First-principles data

F-43m GaAs host with germanium incorporated at 1.56% of the arsenic lattice positions (3.4×10²⁰ cm⁻³), without spin-orbit coupling, periodic arrangement of neutral dopant atoms, undoped bulk r2SCAN cell dimensions / r²SCAN (remark: the same calculation in HSE06 missed its lab check) / upward shift of the absorption onset energy: 0.239 eV / hole optical effective mass: 0.408 m0 / unscreened plasma frequency: 1.08 eV
ZnO (P63mc) with Ga on 1.39% of the Zn sites (5.9×10²⁰ cm⁻³), periodic array of neutral dopants, at the undoped r2SCAN lattice, no spin-orbit coupling / r²SCAN (remark: the same calculation in HSE06 missed its lab check) / Burstein–Moss shift of the undoped host at the same electron concentration in the rigid-band approximation: 0.956 eV / optical mass for the same number of electrons added to the frozen bands of the undoped host: 0.395 m0 / unscreened plasma energy of the undoped host in the rigid-band approximation at the same electron concentration: 1.43 eV
InGaZnO4 in the R3m structure with 11.1% Ti occupancy of the Ga positions (dopant density 1.4×10²¹ cm⁻³), gallium and zinc occupying different crystal layers, neutral dopant superlattice, r2SCAN cell parameters of the undoped host, SOC excluded / TASK on r²SCAN geometries (remark: the same calculation in HSE06 missed its lab check; dopant states pin the Fermi level, so the carrier count is an estimate) / Burstein–Moss shift of the undoped host at the same electron concentration in the rigid-band approximation: 1.118 eV / optical mass for the same number of electrons added to the frozen bands of the undoped host: 0.437 m0 / unscreened plasma energy of the undoped host in the rigid-band approximation at the same electron concentration: 1.85 eV
ZnO (P63mc) with Y on 6.25% of the Zn sites (2.6×10²¹ cm⁻³), periodic array of neutral dopants, at the undoped r2SCAN lattice, no spin-orbit coupling / LAK on r²SCAN geometries (remark: the same calculation in HSE06 missed its lab check) / Burstein–Moss shift of the undoped host at the same electron concentration in the rigid-band approximation: 1.965 eV / optical mass for the same number of electrons added to the frozen bands of the undoped host: 0.579 m0 / unscreened plasma energy of the undoped host in the rigid-band approximation at the same electron concentration: 2.51 eV
InGaZnO4 in the R3m structure with 25% Sn occupancy of the In positions (dopant density 3.1×10²¹ cm⁻³), gallium and zinc occupying different crystal layers, neutral dopant superlattice, r2SCAN cell parameters of the undoped host, SOC excluded / TASK on r²SCAN geometries (remark: the same calculation in HSE06 missed its lab check) / Burstein–Moss shift of the undoped host at the same electron concentration in the rigid-band approximation: 1.906 eV / optical mass for the same number of electrons added to the frozen bands of the undoped host: 0.655 m0 / unscreened plasma energy of the undoped host in the rigid-band approximation at the same electron concentration: 2.54 eV
hexagonal ZnO (P63mc) in which H substitutes for 2.08% of the O (dopant concentration 8.8×10²⁰ cm⁻³), neutral dopants in a periodic supercell, lattice constants fixed at the undoped r2SCAN values, 3m site symmetry, without SOC / r²SCAN (remark: the same calculation in HSE06 missed its lab check; another form is close in energy, and other methods may prefer it) / Burstein–Moss shift of the undoped host at the same electron concentration in the rigid-band approximation: 1.176 eV / optical mass for the same number of electrons added to the frozen bands of the undoped host: 0.437 m0 / unscreened plasma energy of the undoped host in the rigid-band approximation at the same electron concentration: 1.67 eV
Ge (Fd-3m) with As on 0.781% of the Ge sites (3.4×10²⁰ cm⁻³), periodic array of neutral dopants, at the undoped r2SCAN lattice, no spin-orbit coupling, conduction band edge taken at L / LAK on r²SCAN geometries (remark: the same calculation in HSE06 missed its lab check) / Burstein–Moss shift of the undoped host at the same electron concentration in the rigid-band approximation: 0.260 eV / optical mass for the same number of electrons added to the frozen bands of the undoped host: 0.158 m0 / unscreened plasma energy of the undoped host in the rigid-band approximation at the same electron concentration: 1.72 eV
F-43m InAs host with sulfur incorporated at 3.7% of the arsenic lattice positions (6.6×10²⁰ cm⁻³), neutral dopants in a periodic supercell, lattice constants fixed at the undoped r2SCAN+rVV10 values, without SOC / LAK on r²SCAN geometries (remark: the same calculation in HSE06 missed its lab check; the sampled k-points may miss some valleys) / upward shift of the absorption onset energy (pristine host, same electron density, uniform neutralising background): 1.323 eV / electron optical effective mass (undoped host, same electron concentration, jellium background): 0.253 m0 / unscreened plasma frequency of the undoped host with the same number of electrons in a jellium background: 1.90 eV